Computed values

low-cristobalite SiO₂(101) carrying 4.9 surface-bound OCH₃ species per nm², reaction HfCl4 → HfCl3* + Cl* (opening one of the surface's Si-O bonds), 1.63 nm² of surface per supercell
functional: ωB97M-V//r2SCAN+rVV10
remark: not checked against measurements
reaction energy before product desorption, relative to the separated reactants: 0.21 eV